crystal  system  functional  remark  calculated mean energy of the second-lowest minority-spin Sb p level in the gap (above the valence band edge) [eV]  calculated bottom of the second-lowest minority-spin Sb p level in the gap (above the valence band edge) [eV]  calculated top of the second-lowest minority-spin Sb p level in the gap (above the valence band edge) [eV]  filling of the second-lowest minority-spin Sb p level in the gap [%]  share on Sb of the second-lowest minority-spin Sb p level in the gap [%]
4H-SiC (P63mc) with Sb on 6.25% of the C sites (3.0×10²¹ cm⁻³)  periodic array of neutral dopants, site beside 4 Si (hexagonal), at the undoped r2SCAN lattice, site symmetry 3m, no spin-orbit coupling  HSE06 on r2SCAN geometries  not checked against measurements; another form is close in energy, and other methods may prefer it; the valence band edge is ill-defined  1.42  1.41  1.46  100  46